The (210) face of Fe₅Ti₄Sb₄ (space group P4̄3m) was studied in r2SCAN, where its surface energy equals 1.58 J/m².
Within r2SCAN, the (001) face of ScMo₂C₂H (space group Imm2) is found to have a surface energy of 1.79 J/m².